{"compound": "L12 AuCu3", "system": "gold-site chromium (CrAu), 1 out of 8", "method": "DFT (PBEsol)", "remark": "doubtful", "total spin moment ms of the cell [μ_B]": 3.389}